bixbyite In2O3, H–F defect pair (H_i–F_i), charge +1, spin 1/2, about C1 symmetry, nucleus: In with 6 O at 2.08 to 2.27 Å, 2.27 Å from the atom with the most spin | HSE06 hybrid DFT (remark: the defect's images may have set the spin's place) | CQ(¹¹⁵In): 247 MHz | ηQ: 0.34 | atomic spin population (Voronoi partitioning): -0.010 electrons | s contribution to the site's PAW-sphere spin magnetisation: -0.007 electrons | local p-channel spin population (PAW-sphere projection): -0.008 electrons | integrated d spin density inside the atomic PAW sphere: 0.002 electrons